PBEsol predicts that Al2InGa3N3As3 (space group P31m) has an electronic density of states near the Fermi level (within about 0.4 eV) of 0.202 states/eV per atom.
MACE-MPA-0 (machine-learned potential) gives Ca2CoAg (space group P4/mmm) an E_form of 0.06 eV per atom.